First-principles data

With r2SCAN+U, we obtain for MgVAs₂O₇ in P2₁/c, No. 14 a mean Bader charge on magnesium atoms of 1.78 e, a mean Bader charge on vanadium atoms of 2.16 e, a mean Bader charge on arsenic atoms of 2.36 e and a mean Bader charge on oxygen atoms of -1.24 e.
With r2SCAN+U, we obtain for Sr3MgMn2O7 in Pmm2 a mean Bader charge on strontium atoms of 1.58 e, a mean Bader charge on magnesium atoms of 1.74 e, a mean Bader charge on manganese atoms of 1.73 e and a mean Bader charge on oxygen atoms of -1.42 e.
Calculations on Ni₃InAs in Pbcm, No. 57 with DFT (r2SCAN) yield a mean Bader charge on nickel atoms of -0.08 e, a mean Bader charge on indium atoms of 0.50 e and a mean Bader charge on arsenic atoms of -0.25 e.
Calculations on C₁₂H₁₂Br₂CuN₂ in C2/c, No. 15 with r2SCAN+rVV10 yield a mean Bader charge on nitrogen atoms of -1.30 e, a mean Bader charge on hydrogen atoms of 0.07 e, a mean Bader charge on copper atoms of 0.97 e, a mean Bader charge on carbon atoms of 0.16 e and a mean Bader charge on bromine atoms of -0.58 e.
Calculations on Ag₂Au₃Zn₈ in C2/m, No. 12 with DFT (r2SCAN) yield a mean Bader charge on silver atoms of -0.30 e, a mean Bader charge on gold atoms of -0.73 e and a mean Bader charge on zinc atoms of 0.35 e.
With r2SCAN+U, we obtain for Na₅V₃F₁₄ in Cccm, No. 66 a mean Bader charge on sodium atoms of 0.92 e, a mean Bader charge on vanadium atoms of 2.11 e and a mean Bader charge on fluorine atoms of -0.78 e.
With DFT (r2SCAN), we obtain for LaMgGa₂Al₂ in P3̄m1, No. 164 a mean Bader charge on lanthanum atoms of 1.33 e, a mean Bader charge on magnesium atoms of 1.52 e, a mean Bader charge on gallium atoms of -1.78 e and a mean Bader charge on aluminum atoms of 0.36 e.
With DFT (r2SCAN), we obtain for La2SeSF2 in P4mm a mean Bader charge on lanthanum atoms of 2.07 e, a mean Bader charge on selenium atoms of -1.19 e, a mean Bader charge on sulfur atoms of -1.28 e and a mean Bader charge on fluorine atoms of -0.84 e.
With DFT (r2SCAN), we obtain for Zr₂Nb₄Ge₃C₃ in C2/c, No. 15 a mean Bader charge on zirconium atoms of 1.69 e, a mean Bader charge on niobium atoms of 1.35 e, a mean Bader charge on germanium atoms of -0.98 e and a mean Bader charge on carbon atoms of -1.94 e.
With r2SCAN+rVV10, we obtain for RnF₄ in P2₁/c, No. 14 a mean Bader charge on radon atoms of 2.52 e and a mean Bader charge on fluorine atoms of -0.63 e.
Calculations on C₁₂H₂₀N₂O₆ in P1̄, No. 2 with r2SCAN+rVV10 yield a mean Bader charge on carbon atoms of 0.59 e, a mean Bader charge on hydrogen atoms of 0.16 e, a mean Bader charge on oxygen atoms of -1.26 e and a mean Bader charge on nitrogen atoms of -1.33 e.
Calculations on CaAg₂SiTe₄ in I4̄2m, No. 121 with r2SCAN+rVV10 yield a mean Bader charge on silver atoms of 0.12 e, a mean Bader charge on calcium atoms of 1.51 e, a mean Bader charge on silicon atoms of 0.98 e and a mean Bader charge on tellurium atoms of -0.68 e.
With DFT (r2SCAN), we obtain for La₂Zn₅Al in Cmcm, No. 63 a mean Bader charge on lanthanum atoms of 1.39 e, a mean Bader charge on zinc atoms of -0.55 e and a mean Bader charge on aluminum atoms of -0.01 e.
With DFT (r2SCAN), we obtain for La₃Pd₄Sn₄ in Immm, No. 71 a mean Bader charge on lanthanum atoms of 1.46 e, a mean Bader charge on palladium atoms of -1.07 e and a mean Bader charge on tin atoms of -0.03 e.
With r2SCAN+rVV10, we obtain for C₁₈H₁₅N₅O in P1̄, No. 2 a mean Bader charge on carbon atoms of 0.28 e, a mean Bader charge on hydrogen atoms of 0.18 e, a mean Bader charge on oxygen atoms of -1.29 e and a mean Bader charge on nitrogen atoms of -1.30 e.
With DFT (r2SCAN), we obtain for Ti6CuZn5 in Cmmm a mean Bader charge on titanium atoms of 1.13 e, a mean Bader charge on copper atoms of -1.22 e and a mean Bader charge on zinc atoms of -1.11 e.
Calculations on Ca₁₀Si₃O₁₂(SO₄)₃F₂ in P6̄, No. 174 with DFT (r2SCAN) yield a mean Bader charge on calcium atoms of 1.65 e, a mean Bader charge on silicon atoms of 3.30 e, a mean Bader charge on sulfur atoms of 4.09 e, a mean Bader charge on oxygen atoms of -1.54 e and a mean Bader charge on fluorine atoms of -0.85 e.
With DFT (r2SCAN), we obtain for CaCo₂GeN in Cmcm, No. 63 a mean Bader charge on calcium atoms of 1.43 e, a mean Bader charge on cobalt atoms of 0.15 e, a mean Bader charge on germanium atoms of -0.37 e and a mean Bader charge on nitrogen atoms of -1.36 e.
Calculations on Cs₂RbBiCl₆ in P2₁/c, No. 14 with r2SCAN+rVV10 yield a mean Bader charge on cesium atoms of 0.88 e, a mean Bader charge on rubidium atoms of 0.86 e, a mean Bader charge on bismuth atoms of 1.77 e and a mean Bader charge on chlorine atoms of -0.73 e.
With DFT (r2SCAN), we obtain for Hf₄AlC₃ in P6₃/mmc, No. 194 a mean Bader charge on hafnium atoms of 1.83 e, a mean Bader charge on aluminum atoms of -0.91 e and a mean Bader charge on carbon atoms of -2.14 e.
Calculations on Ti₂Au₆Zn in C2/m, No. 12 with DFT (r2SCAN) yield a mean Bader charge on titanium atoms of 1.60 e, a mean Bader charge on gold atoms of -0.64 e and a mean Bader charge on zinc atoms of 0.64 e.
Calculations on YMgNiCu in F4̄3m, No. 216 with DFT (r2SCAN) yield a mean Bader charge on yttrium atoms of 1.52 e, a mean Bader charge on magnesium atoms of 1.50 e, a mean Bader charge on nickel atoms of -1.62 e and a mean Bader charge on copper atoms of -1.41 e.
Calculations on CsTe4Se2 in P1 with r2SCAN+rVV10 yield a mean Bader charge on cesium atoms of 0.79 e, a mean Bader charge on tellurium atoms of 0.08 e and a mean Bader charge on selenium atoms of -0.55 e.
Calculations on TlCuZrTe₂S in Cmcm, No. 63 with r2SCAN+rVV10 yield a mean Bader charge on thallium atoms of 0.57 e, a mean Bader charge on copper atoms of 0.29 e, a mean Bader charge on zirconium atoms of 1.88 e, a mean Bader charge on tellurium atoms of -0.81 e and a mean Bader charge on sulfur atoms of -1.11 e.
With r2SCAN+U, we obtain for Li₅Mn₂Fe₃O₁₀ in P1̄, No. 2 a mean Bader charge on lithium atoms of 0.90 e, a mean Bader charge on manganese atoms of 1.77 e, a mean Bader charge on iron atoms of 1.88 e and a mean Bader charge on oxygen atoms of -1.37 e.
Calculations on W₃Ru₃Pt₂ in Pmmm, No. 47 with DFT (r2SCAN) yield a mean Bader charge on tungsten atoms of 0.88 e, a mean Bader charge on ruthenium atoms of -0.20 e and a mean Bader charge on platinum atoms of -1.01 e.
With DFT (r2SCAN), we obtain for Rh5PdZn6 in Cmmm a mean Bader charge on rhodium atoms of -0.48 e, a mean Bader charge on palladium atoms of -0.43 e and a mean Bader charge on zinc atoms of 0.47 e.
Calculations on KTlZrF₆ in P3̄1c, No. 163 with DFT (r2SCAN) yield a mean Bader charge on potassium atoms of 0.91 e, a mean Bader charge on thallium atoms of 0.92 e, a mean Bader charge on zirconium atoms of 2.86 e and a mean Bader charge on fluorine atoms of -0.78 e.
Calculations on Tl3Ca2CeSe6 in C2/m with r2SCAN+rVV10 yield a mean Bader charge on thallium atoms of 0.59 e, a mean Bader charge on calcium atoms of 1.49 e, a mean Bader charge on cerium atoms of 1.82 e and a mean Bader charge on selenium atoms of -1.09 e.
Calculations on Ge2Ta2O8(SO4) in Cc with DFT (r2SCAN) yield a mean Bader charge on germanium atoms of 2.58 e, a mean Bader charge on tantalum atoms of 3.11 e, a mean Bader charge on sulfur atoms of 4.15 e and a mean Bader charge on oxygen atoms of -1.30 e.
Calculations on defect chalcopyrite HgAl₂Se₄ with DFT (r2SCAN) yield a mean Bader charge on mercury atoms of 0.45 e, a mean Bader charge on aluminum atoms of 2.22 e and a mean Bader charge on selenium atoms of -1.22 e.
Calculations on Nb₄AuSiC₂ in P6̄m2, No. 187 with DFT (r2SCAN) yield a mean Bader charge on niobium atoms of 1.44 e, a mean Bader charge on gold atoms of -1.09 e, a mean Bader charge on silicon atoms of -0.91 e and a mean Bader charge on carbon atoms of -1.87 e.